Crystal & Space group & Method & Remark & Formation energy per atom [eV/atom] \\
\hline
trigonal MgZn$_{3}$S$_{3}$Te & No. 156 & LDA & doubtful: it includes the strain energy of another functional's geometry & -0.86 \\
orthorhombic AuCu$_{4}$Sn$_{3}$ & No. 25 & r²SCAN & - & 0.06 \\
tetragonal Zr$_{3}$MoRu$_{2}$ & No. 123 & LDA & - & -0.41 \\
Cd3Ga3Sb3SeS2 & Cm & mBEEF & doubtful: it includes the strain energy of another functional's geometry & -0.45 \\
CdTl4Sb4Te & R3m & r²SCAN & - & -0.02 \\
RbK2NaI4 & P2/m, #10 & r²SCAN & - & -1.75 \\
orthorhombic Al$_{5}$Si & No. 65 & MACE-MPA-0 (machine-learned potential) & - & 0.07 \\
V-phase Sc$_{2}$AlSi$_{2}$ & - & HSE06 & doubtful: it includes the strain energy of another functional's geometry & -0.77 \\